* ordered Cd0.75Zn0.25Se (Pm, #6): PBEsol calculated E_g (direct) 0.569 eV
* CsZnVO4 (Pna21, #33): PBE+U average volume per atom 19 Å^3/atom
* Pb2FeNbO6 (P4/mmm, #123), +2% [001] uniaxial strain: PBE (remark: not the ground state) average volume per atom 13 Å^3/atom
* Zn2SbAsO7 (C2/m), on the lattice of Zn2VAsO7: PBEsol hole conductivity effective mass (directional harmonic mean) 1.886 m0
* CsGaOS (Pmm2, #25), at the lattice parameters of CsGaOSe: PBE average DOS within approximately ±0.2 eV of the Fermi level 0.087 states/eV per atom
* HfSSe (P-3m1, #164): GW (G₀W₀@PBE) calculated E_g (direct) 1.847 eV
* CuBiAsCl (R3m): LDA (remark: doubtful) average electron effective mass 0.08 m0
* ScLuAl2O6 (Pmma, #51), at 2 GPa: PBE calculated electronic band gap 3.7 eV
* B1 SrO: GW (G₀W₀@LDA) calculated E_g (direct) 5.493 eV; vs expt.: smallest direct gap = 5.79 eV (NaCl structure, 2 K, at X)
* Zn7S6Se (Imm2, #44): PBEsol hole conductivity effective mass (directional harmonic mean) 0.397 m0
* CuAu-ordered Ga2SbAs (P-4m2): PET-MAD-S 1.6 (machine-learned potential) lowest optical-branch frequency at the BZ center (negative for an imaginary mode) 72.35 cm⁻¹
* ordered Sn0.125Ge0.875 (Pmm2, #25): PBE average volume per atom 25 Å^3/atom
* SrCuVF6 (P-31c, #163): r2SCAN maximum local spin moment 2.010 μ_B
* SnGe3 (P-4m2): PBEsol lowest optical-branch frequency at the BZ center (negative for an imaginary mode) 61.65 cm⁻¹
* Ni4Sn3Si (Pm): rSCAN (remark: doubtful: it includes the strain energy of another functional's geometry) E_form -0.2 eV atom⁻¹
* NaMnF5 (C2/c, #15): PBE+U average volume per atom 14 Å^3/atom
* ordered Hf0.5Zr0.5C (P4/mmm, #123): PET-OMat-S (machine-learned potential) average volume per atom 13 Å^3/atom
* TaWO4 (Cmmm, #65): RPBE average DOS within approximately ±0.2 eV of the Fermi level 0.509 states/eV per atom
* AlB5P6 (P-62m, #189), at 2 GPa: GFN1-xTB (tight binding) average DOS within approximately ±0.4 eV of the Fermi level 0.080 states/eV per atom
* GeTi3O8 (R3m, #160), (0001) biaxial strain, ε_∥ = +3.6%, ε_⊥ = 0: rigid-ion Morse (force field) total energy per atom referenced to zero strain 37.85 meV per atom, average in-plane stress (tensile positive) 6.916 GPa
* Co2NiSi6 (I4/mmm, #139), biaxially strained by +2.4% in the (001) plane: GFN1-xTB (tight binding) average volume per atom 14 Å^3/atom
* H12CuSnN2O6 (P-1), -1.5% biaxial strain in the (100) plane: PET-OMat-S+D3(BJ) (machine-learned potential) total energy per atom referenced to zero strain 1.112 meV per atom, average in-plane stress (tensile positive) -1.553 GPa
* AlWCO (P3m1, #156): WC calculated electronic band gap 0.0 eV
* MnFe2Co2Ni7 (Pmmm, #47): SCAN total magnetic moment per atom 1.5 μB/atom